Q: What does scalar-relativistic r2SCAN give for the chlorine–mercury neutral-atom pair in isolation (stationary Cl atom bombarded by Hg at the stated lab energy, classical treatment, repulsive wall only, lowest state found) (remark: not checked against measurements)?
A: The Sn(E = 666 eV) is 741 eV Å², the Sn(E = 1998 eV) is 1380 eV Å², the Sn(E = 6658 eV) is 2520 eV Å² and the Sn(E = 19975 eV) is 3870 eV Å².

Task: estimate the r2SCAN+rVV10 result for single Sn atom on free-standing ML 1H-WS2 with one empty S column (adatom at its binding site).
Answer: QB(Sn) 0.53 e, Hirshfeld-partitioned spin magnetization on Sn 0.00 μB, total magnetic moment 0 μB and closest Sn–W distance 2.96 angstrom